Computed values

[DFT-LDA] NiMn2AuO4 (#47): density of states within about 0.2 eV of the Fermi level = 0.506 states/eV per atom, spin polarisation near the Fermi level = 18.84 %, largest spin moment on one atom = 3.990 μB
[MACE-MPA-0 (machine-learned potential)] GeCO4 (#125) (remark: without LO-TO splitting): highest zone-center phonon = 896 cm-1
[DFT (PBEsol)] K3ClI2 (#164), +2.4% biaxial strain in the (11-20) plane, other dimensions held: theoretical band gap = 3.64 eV
[PBE+SOC] CSi7 (Cm): density of states within about 0.2 eV of the Fermi level = 0.058 states/eV per atom
[MACE-MPA-0+D3(BJ) (machine-learned potential)] mercuric telluride (HgTe) (#216), +2.4% uniaxial strain along [001]: energy relative to the unstrained cell = 1.260 meV/atom, uniaxial stress, positive in tension = 0.495 GPa
[r2SCAN meta-GGA] SnSi4C (P3m1), +1.6% biaxial strain in the (0001) plane: lattice constant a = 3.781 Å, lattice constant c = 9.334 Å, density = 3.492 g/cm³, mean distance to the nearest neighbour = 2.199 Å, shortest distance from Si to its first shell of neighbours = 1.906 Å, longest distance from Si to its first shell of neighbours = 2.573 Å
[PET-OMAD-S (machine-learned potential)] ordered GaP0.5As0.25Sb0.25 (#8): shear modulus (Hill average) = 37.97 GPa, Young's modulus (Hill average) = 95.59 GPa, Poisson's ratio (Hill average) = 0.259, Vickers hardness (empirical estimate) = 5.733 GPa, longitudinal speed of sound in a polycrystal = 4.861 km/s, transverse speed of sound in a polycrystal = 2.773 km/s
[DFT (PBEsol)] ordered MgS0.8Te0.2 (#119): electron effective mass = 0.26 m_e